Simulation summary

Crystal & Space group & Method & Result \\
\hline
PtGe2 & P-1 & r2SCAN meta-GGA & D(E$_{F}$) 0.27 per eV per atom \\
BiNiB$_{3}$O$_{7}$ & Aem2 & r2SCAN+U & electron effective mass along c 0.56 m_0; m$_{e}$* along a 0.69 m_0; electron effective mass along b 1.1 m_0 \\
GaNb(PO$_{4}$)$_{2}$(SO$_{4}$) & Cc & r2SCAN meta-GGA & VB1–VB2 splitting 0.07 eV \\
C$_{6}$H$_{12}$Li$_{2}$O$_{12}$S$_{2}$ & P-1 & r2SCAN+rVV10 & G-modulus 14.5 GPa; Young's modulus E 37.4 GPa; Poisson ratio 0.29; density ρ 1.96 g cm⁻³; bulk modulus (K) 26.6 GPa; Ranganathan–Ostoja-Starzewski anisotropy index 3.6 \\
Cr$_{3}$S$_{4}$ & Fd-3m & r2SCAN meta-GGA & per-atom electron population of the occupied Cr(3d) states 4.7; band center ε_3d − E$_{F}$ of occupied Cr states -2.47 eV; per-atom electron population of the occupied S(3p) states 4.7; band center ε_3p − E$_{F}$ of occupied S states -3.80 eV \\
NiPdGa & P4/nmm & r2SCAN meta-GGA & nearest-neighbour Ni–Ga distance 2.40 Å; nearest-neighbour Pd–Ga distance 2.51 Å \\
Ba$_{3}$CuTc$_{2}$O$_{9}$ & C2/m & r2SCAN meta-GGA & nearest-neighbour Tc–O distance 1.88 Å; nearest-neighbour Cu–O distance 2.06 Å; nearest-neighbour Ba–O distance 2.77 Å \\
Mo$_{2}$Mn$_{3}$Fe & P6$_{3}$/mmc & r2SCAN meta-GGA & formation energy 0.14 eV/atom \\
Fe$_{2}$Pd$_{8}$Cu & C2/m & r2SCAN meta-GGA & mean Fe Bader volume 10.5 Å3; mean Pd Bader volume 15.6 Å3; mean Cu Bader volume 11.6 Å3 \\
U$_{2}$MnCo$_{3}$Si$_{4}$ & P-4m2 & r2SCAN meta-GGA & Mn local moment 2.89 μ_B \\
C$_{6}$H$_{8}$Cl$_{3}$NO & P2$_{1}$/c & r2SCAN with spin–orbit coupling & magnitude of the valence-band spin splitting 0.00 meV; α (VB spin splitting) 0.00 eV Å; conduction-band spin splitting 0.00 meV; CB spin-splitting coefficient α 0.00 eV Å \\
Mg$_{2}$Rh$_{5}$BeB$_{2}$ & P4/mbm & r2SCAN meta-GGA & free-carrier plasma energy without interband screening 4.90 eV; smallest principal Drude plasma energy ħω_p 3.50 eV; lowest plasmon frequency 17.20 eV; Q$_{LSP}$ (−ε′/ε″) at 633 nm 0.19; α$_{s}$ (opaque sample) 40 %; visible light transmittance of a 10 nm film 33 % \\